With optB88-vdW//rev-vdW-DF2, we obtain for the surface reaction CH3CH2CH2_ads → CH3CH2CH_ads + H_ads on single-crystal Ru(10-11) (remark: the same calculation in rev-vdW-DF2 missed its lab check) an activation energy from the adsorbed reactant of 0.44 eV.

With optB88-vdW//rev-vdW-DF2, we obtain for the reaction Al(N(CH3)2)(EtCp)* → Al(N(CH3)2)* + (EtCp)* on Al/Co-terminated CoAl(110) (remark: the same calculation in rev-vdW-DF2 missed its lab check; the program warned about an electronic state) an activation energy from the adsorbed reactant of 0.32 eV.

Calculations on the reaction Ta(N(CH3)2)3N* → Ta(N(CH3)2)3* + N* on N-terminated ε-TaN(10-11) with rev-vdW-DF2 (remark: this method missed its lab check; a lower path, on which other bonds change too, may exist) yield an activation energy from the adsorbed reactant of 2.09 eV.

With r²SCAN+rVV10//rev-vdW-DF2, we obtain for the surface reaction (CH3)3CNH_ads → (CH3)3CN_ads + H_ads on tetragonal MoSi2(110) terminated by both Mo and Si atoms (remark: the same calculation in rev-vdW-DF2 missed its lab check) an activation energy from the adsorbed reactant of 0.69 eV.

With optB88-vdW//rev-vdW-DF2, we obtain for the dissociation step CCHCHC(ad) → CHCHC(ad) + C(ad) on C49-TiSi2(021) with silicon termination (unit cell with a < c < b) (remark: the same calculation in rev-vdW-DF2 missed its lab check) an activation energy from the adsorbed reactant of 1.33 eV.

Calculations on the surface reaction COH_ads → CO_ads + H_ads on NiSi(111), Ni/Si termination with RPBE//rev-vdW-DF2 yield an activation energy from the adsorbed reactant of 0.68 eV.

Calculations on the reaction CHOH* → HCO* + H* on Al-terminated Al3Ti(110) with rev-vdW-DF2 (remark: this method missed its lab check) yield an activation energy from the adsorbed reactant of 0.51 eV.

Calculations on the surface reaction BHF_ads → BF_ads + H_ads on single-crystal W(110) with r²SCAN+rVV10//rev-vdW-DF2 (remark: the same calculation in rev-vdW-DF2 missed its lab check) yield an activation energy from the adsorbed reactant of 0.09 eV.

Calculations on the reaction CH3OH* → CH3* + OH* on N/Ti-terminated TiN(100) with r²SCAN+rVV10//rev-vdW-DF2 (remark: the same calculation in rev-vdW-DF2 missed its lab check) yield an activation energy from the adsorbed reactant of 1.15 eV and an apparent activation energy relative to the gas-phase reactant of 0.31 eV.

Calculations on the reaction Al(dmap)I2* → AlI2* + dmap* on Al-terminated θ-CuAl2(001) (dmap: 1-dimethylamino-2-propoxide) with r²SCAN+rVV10//rev-vdW-DF2 (remark: the same calculation in rev-vdW-DF2 missed its lab check; DFT didn't follow the whole path) yield an activation energy from the adsorbed reactant of 1.26 eV and an apparent activation energy relative to the gas-phase reactant of -0.92 eV.

With rev-vdW-DF2, we obtain for dissociation of adsorbed TaI3 into TaI2* and I* on Si-terminated TaSi2(10-12) (remark: this method missed its lab check; the surface itself rearranges) an activation energy from the adsorbed reactant of 0.16 eV.

Calculations on the surface reaction CH3O_ads → CH3_ads + O_ads on single-crystal Pt(111) with rev-vdW-DF2 (remark: this method missed its lab check) yield an activation energy from the adsorbed reactant of 1.39 eV.

With optB88-vdW//rev-vdW-DF2, we obtain for the reaction Ir(C2H4)2(acac)* → Ir(CH3C(O)CC(CH3)O)(C2H4)2* + H* on Ir(211) (acac: acetylacetonate) (remark: the same calculation in rev-vdW-DF2 missed its lab check; it probably has a faster way to split) an activation energy from the adsorbed reactant of 0.80 eV and an apparent activation energy relative to the gas-phase reactant of -2.30 eV.

With rev-vdW-DF2, we obtain for the reaction EtCpH* → (EtCp)* + H* on Mo(110) (EtCpH: 1-ethylcyclopentadiene) (remark: this method missed its lab check) an activation energy from the adsorbed reactant of 0.25 eV and an apparent activation energy relative to the gas-phase reactant of -2.35 eV.

With RPBE//rev-vdW-DF2, we obtain for SiI2CH3* → SiICH3* + I* on Si-terminated TiSi(210) (b < c < a) an activation energy from the adsorbed reactant of 0.06 eV.

Calculations on the reaction Al(CH3CH(CH2)CH3)F* → Al(CH3CH(CH2)CH3)* + F* on Al/Ni-terminated NiAl(110) with r²SCAN+rVV10//rev-vdW-DF2 (remark: the same calculation in rev-vdW-DF2 missed its lab check; the top lies below the separated reactants or products) yield an activation energy from the adsorbed reactant of 0.80 eV.

Calculations on the reaction CH3C(CH2)OH* → CH3C(CH)OH* + H* on Co/Si-terminated CoSi2(110) with rev-vdW-DF2 (remark: this method missed its lab check) yield an activation energy from the adsorbed reactant of 0.89 eV and an apparent activation energy relative to the gas-phase reactant of -0.39 eV.

With r²SCAN+rVV10//rev-vdW-DF2, we obtain for the surface reaction CoF2_ads → CoF_ads + F_ads on single-crystal Co(0001) (remark: the same calculation in rev-vdW-DF2 missed its lab check) an activation energy from the adsorbed reactant of 0.23 eV.

Calculations on splitting of Sc(C2H5)Br2* into ScBr2* + C2H5* on the mixed aluminum/scandium-terminated Al3Sc(111) surface with RPBE//rev-vdW-DF2 yield an activation energy from the adsorbed reactant of 0.58 eV.

Calculations on the dissociation step *CCHCHCCHCO → *CHCCHCHC + *CO on the (211) facet of Rh with optB88-vdW//rev-vdW-DF2 (remark: the same calculation in rev-vdW-DF2 missed its lab check) yield an activation energy from the adsorbed reactant of 0.64 eV.

Calculations on the decomposition of adsorbed CH2OH to adsorbed CH2 and OH over the Mo/N-terminated (001) surface of β-Mo2N with RPBE//rev-vdW-DF2 (remark: the program warned about an electronic state) yield an activation energy from the adsorbed reactant of 0.57 eV.

With rev-vdW-DF2, we obtain for dissociation of adsorbed SiICH2CHCH2 into adsorbed SiCH2CHCH2 and an adsorbed I atom on Si-terminated MnP-type RhSi(011) (axes b < a < c) (remark: this method missed its lab check) an activation energy from the adsorbed reactant of 0.30 eV.

Calculations on the reaction SiCl2CH3* → CH3* + SiCl2* on Ru/Si-terminated CsCl-type RuSi(110) with rev-vdW-DF2 (remark: this method missed its lab check) yield an activation energy from the adsorbed reactant of 1.13 eV.

Calculations on the reaction CH3CHCH2* → CH2CHCH2* + H* on Ni(111) with optB88-vdW//rev-vdW-DF2 (remark: the same calculation in rev-vdW-DF2 missed its lab check) yield an activation energy from the adsorbed reactant of 0.53 eV and an apparent activation energy relative to the gas-phase reactant of -0.51 eV.